With revPBE, we obtain for the (10-10) surface of Mg5In (P-62m) (9.6 Å film) (remark: doubtful: it includes the strain energy of another functional's geometry) a surface energy of 0.76 J/m2.
With BLYP, we obtain for the orthorhombic SnGeO₄(010) surface (Cmmm, No. 65) (13.1 Å thick film) (remark: doubtful: it includes the strain energy of another functional's geometry) a surface energy of 0.65 J/m2.
With GGA-PBEsol, we obtain for the orthorhombic intermetallic Ti₂IrCo₂Al(010) surface (Amm2, No. 38) (5.6 Å thick film) a surface energy of 2.37 J/m2.
With GGA-PBEsol, we obtain for the rock-salt magnesium sulphide(001) surface (12.9 Å thick film) a surface energy of 0.50 J/m2.
Calculations on a (010) slab of monoclinic magnesium antimonide (MgSb₂) (P2₁/m, No. 11) (8.1 Å thick film) with GGA-PBEsol yield a surface energy of 0.33 J/m2.
With WC, we obtain for the trigonal strontium digermanide(112̄0) surface (P3̄m1, No. 164) (12.5 Å thick film) (remark: doubtful: it includes the strain energy of another functional's geometry) a surface energy of 0.74 J/m2.
Calculations on the (001) surface of MnGe (P213) (7.1 Å film) with LDA (remark: doubtful: it includes the strain energy of another functional's geometry) yield a surface energy of 1.86 J/m2.
Calculations on a (112̄0) slab of trigonal cadmium zinc telluride (Cd₂ZnTe₃) (P3m1, No. 156) (9.2 Å thick film) with GGA-PBE yield a surface energy of 0.18 J/m2.
Calculations on the cubic InBTeF₄(110) surface (F4̄3m, No. 216) (13.6 Å thick film) with r2SCAN+SOC (remark: doubtful: it includes the strain energy of another functional's geometry) yield a surface energy of -0.53 J/m2.
Calculations on the monoclinic AlTlPAs(010) surface (Pm, No. 6) (6.2 Å thick film) with PET-OMat-S (machine-learned potential) yield a surface energy of 0.47 J/m2.
Calculations on the (11-20) surface of HfNbCN (R3m) (6.3 Å film) with PET-OMAD-S (machine-learned potential) yield a surface energy of 3.08 J/m2.
Calculations on a (100) slab of orthorhombic tantalum niobium nitride (TaNbN₂) (Imm2, No. 44) (4.4 Å thick film) with PET-MAD-S 1.6 (machine-learned potential) yield a surface energy of 3.34 J/m2.
With GGA-PBE, we obtain for the hexagonal tantalum disilicide(0001) surface (8.8 Å thick film) a surface energy of 2.34 J/m2.
Calculations on the tetragonal intermetallic TiAuCu₂(110) surface (P4/mmm, No. 123) (4.5 Å thick film) with PET-OMat-S (machine-learned potential) yield a surface energy of 1.26 J/m2.
Calculations on a (100) slab of monoclinic hafnium titanium nitride (HfTi₅N₆) (C2/m, No. 12) (4.5 Å thick film) with LDA yield a surface energy of 3.37 J/m2.
Calculations on the ilmenite-type LN(0001) surface (R3̄, No. 148) (9.5 Å thick film) with GGA-PBEsol yield a surface energy of 0.28 J/m2.
With SCAN, we obtain for the (110) surface of W (Im-3m) (6.7 Å film) (remark: doubtful: it includes the strain energy of another functional's geometry) a surface energy of 3.65 J/m2. When W (bcc, Im-3m) is measured, the mean surface energy is 2.8 J/m².
With MACE-MPA-0 (machine-learned potential), we obtain for the orthorhombic intermetallic CoFe(010) surface (Cmme, No. 67) (8.1 Å thick film) a surface energy of 2.33 J/m2.
Calculations on the monoclinic SnGe₂N₄(010) surface (P2₁/m, No. 11) (6.4 Å thick film) with GGA-PBEsol yield a surface energy of 1.77 J/m2.
With r²SCAN, we obtain for the (10-10) surface of Ti2CN (R-3m) (4.3 Å film) (remark: doubtful: it includes the strain energy of another functional's geometry) a surface energy of 3.57 J/m2.
With EAM (force field), we obtain for the monoclinic intermetallic TiMo₆(110) surface (C2/m, No. 12) (8.6 Å thick film) a surface energy of 2.29 J/m2.
With GGA-PBE, we obtain for the trigonal PbCdSeTe(112̄0) surface (P3m1, No. 156) (4.6 Å thick film) a surface energy of 0.14 J/m2.
With GGA-PBE, we obtain for the (100) surface of TeO2 (P43212) (9.6 Å film) (remark: doubtful: it includes the strain energy of another functional's geometry) a surface energy of 0.60 J/m2.
With PET-MAD-S 1.6 (machine-learned potential), we obtain for a (112̄0) slab of trigonal gallium aluminum phosphide (Ga₂AlP₃) (P3m1, No. 156) (7.8 Å thick film) a surface energy of 0.92 J/m2.
Calculations on the orthorhombic WTaGeSi₃(010) surface (Amm2, No. 38) (6.9 Å thick film) with GGA-PBEsol yield a surface energy of 2.30 J/m2.
With GGA-PBEsol, we obtain for a (001) slab of titania(B) (C2/m, No. 12) (12.5 Å thick film) a surface energy of 0.57 J/m2. As measured, TiO2 (rutile, P42/mnm) has a mean surface energy of 2.2 J/m² (calorimetry).
Calculations on the rhombohedral AlInCTe(112̄0) surface (R3m, No. 160) (3.6 Å thick film) with GGA-PBEsol yield a surface energy of 0.46 J/m2.
With LDA, we obtain for the cubic triiron aluminide(110) surface (Fm3̄m, No. 225) (4.1 Å thick film) (remark: doubtful: it includes the strain energy of another functional's geometry) a surface energy of 2.60 J/m2.
With MACE-MPA-0 (machine-learned potential), we obtain for a (112̄0) slab of rhombohedral tantalum niobium carbide (TaNbC₂) (R3̄m, No. 166) (9.4 Å thick film) a surface energy of 2.58 J/m2.
Calculations on the trigonal intermetallic CoNi₂Al₃(101̄0) surface (P3̄m1, No. 164) (14.0 Å thick film) with MACE-MPA-0 (machine-learned potential) yield a surface energy of 1.96 J/m2.
With GGA-PBE, we obtain for the CuPt-ordered Ga₂PAs(112̄0) surface (4.0 Å thick film) a surface energy of 0.48 J/m2.
With LDA, we obtain for the orthorhombic intermetallic TaWMo(100) surface (Fmm2, No. 42) (7.9 Å thick film) (remark: doubtful: it includes the strain energy of another functional's geometry) a surface energy of 3.91 J/m2.